Simulation summary

F-43m CdS(110) on Fm-3m Rb2O(111) | r2SCAN+rVV10 | work of separation 0.319 J/m² | shortest distance across 3.32 Å | interface dipole 2.63 eV